First-principles data

rhombohedral Ba₄Pd₃ in R3̄m by DFT (r2SCAN) => CIELAB lightness 72, CIELAB a* 1, colour coordinate b* 3, chroma (C*ab) 4